TlAuS (Pmma); DFT-r2SCAN; atomic volume 27.0 Å^3/atom
Ba2 N8 Si5 (Pmn2<sub>1</sub>, orthorhombic); DFT-r2SCAN; net magnetization 0.00 μB/atom
Ba6 H1 N1 Sn2 (Fm-3m, cubic); DFT-r2SCAN; formation energy per atom -0.78 eV atom⁻¹
Ag1 Cd1 Rb1 Te2 (Pnma, orthorhombic); HSE06+D3; atomic volume 30.2 Å^3/atom
(110)-oriented Ga2 Se5 surface (I4/m, tetragonal); r2SCAN+rVV10; surface formation energy 0.31 J/m^2
Ge3 O8 Si1 (C2/m, monoclinic); DFT-r2SCAN; formation energy per atom -2.07 eV atom⁻¹
In1 Li1 Nb1 Rh1 (F-43m, cubic); DFT-r2SCAN; density ρ 8.38 g cm⁻³; E<sub>compound</sub> − E<sub>competing</sub> phases -22 meV/atom
Ge1 Mn3 Ta2 (P6<sub>3</sub>/mmc, hexagonal); DFT-r2SCAN; density ρ 11.90 g cm⁻³; E<sub>compound</sub> − E<sub>competing</sub> phases -11 meV/atom; atomisation energy per atom 5.14 eV atom⁻¹; DOS at the Fermi level 0.75 per eV per atom